clean m-ZrO₂(1̄11), surface Zr atom (bonded to 6 O and H; 0.9 Å below the adsorbate-free surface's top heavy atom) beside intact adsorbed SiH2Cl2, coverage 0.75 × 10¹⁴ cm⁻² | r2SCAN+rVV10 (remark: at best metastable, as a reacted form is lower) | shortest bond length Zr-O: 2.05 Å | longest bond length Zr-O: 2.27 Å | bond length Zr-H: 2.07 Å